HSE06 predicts that a (001)-oriented slab of Co₂Ag₂Cu (~11 Å thick, indexed on the ordered crystal's axes, outermost Ag replaced by Ru) has a N(E) within ~0.2 eV of EF of 0.409 states/eV per atom, a spin polarization around the Fermi energy of -39.80 % and a max. atomic spin moment ms of 2.237 μB.